First-principles data

Compound  Symmetry  System  Theory  QTAIM charge of the Sr atom with the defect in the +3 charge state [e]  QTAIM charge of the Sr atom with the defect in the +1 charge state [e]  QTAIM charge of the Sr atom with the defect in the -1 charge state [e]  QTAIM charge of the Sr atom with the defect in the -3 charge state [e]
ferroelectric lithium niobate  R3c, No. 161  point defect Sr(Nb)  r²SCAN  1.67  1.64  1.61  1.59